crystal, theory, remark, 0 K thermochemical threshold energy [eV]
gas-phase dissociative electron attachment e⁻ + SiCl(NMe2)2 → SiCl(NMe2)⁻ + NMe2, B2GP-PLYP-D3(BJ)//ωB97X-D3(BJ), not checked against measurements, 1.78
"dissociative electron ionisation of an isolated TaF4(OH) molecule into TaF3(OH)⁺, atomic fluorine and 2 outgoing electrons", PBE0-D3(BJ)//ωB97X-D3(BJ), not checked against measurements, 12.86
InI⁻ formation by electron attachment to gas-phase InI2 with loss of a neutral iodine atom, ωB97M-V//ωB97X-D3(BJ), not checked against measurements, 0.25
gas-phase dissociative electron attachment e⁻ + CoCp(CO)(N2) → Co(CO)(N2) + Cp⁻, r2SCAN-D4//ωB97X-D3(BJ), not checked against measurements; a ground state's spin is unsure, 1.58
WCl⁻ formation by electron attachment to gas-phase WFCl with loss of a neutral fluorine atom, ωB97M-V//ωB97X-D3(BJ), not checked against measurements; a ground state's spin is unsure, 4.55
gas-phase dissociative electron attachment e⁻ + Hf(EtCp)(NMe2)2 → Hf(EtCp)(NMe2)⁻ + NMe2, ωB97M-V//ωB97X-D3(BJ), not checked against measurements, 3.67
"dissociative electron ionisation of an isolated WCl4 molecule into WCl3⁺, atomic chlorine and 2 outgoing electrons", r2SCAN-D4//ωB97X-D3(BJ), not checked against measurements; a ground state's spin is unsure, 12.09
the gas-phase dissociative electron attachment e⁻ + GeMe2(CF3) → GeMe2⁻ + CF3, r2SCAN-D4//ωB97X-D3(BJ), not checked against measurements, 1.45